Simulation summary

| formula | case | functional | remark | ΔE_seg from a substitutional site in bulk NiAl (negative = attractive) [eV] |
|---|---|---|---|---|
| Si substituting for Ni at the Σ5 (210)[001] symmetric tilt grain boundary in CsCl-type NiAl | substituting on the most open Ni site, one solute atom per 0.73 nm² | r2SCAN | not checked against measurements | -0.25 |